Calculated properties

1. BaSnSb2 (No. 11): r2SCAN+rVV10 Wulff-averaged surface energy 0.53 J/m², area fraction of the dominant facet family in the Wulff shape 21 %, flatness of the Wulff construction 1.161, elongation of the Wulff polyhedron 1.04, sphericity (Wulff construction) 0.93, formation energy of a 5 nm nanoparticle -0.518 eV atom⁻¹
2. La2ZrO5 (Pnma): r2SCAN Wulff-averaged surface energy 0.90 J/m², area fraction of the dominant facet family in the Wulff shape 46 %, flatness of the Wulff construction 1.07, elongation of the Wulff polyhedron 1.09, sphericity (Wulff construction) 0.894, formation energy of a 5 nm nanoparticle -3.616 eV atom⁻¹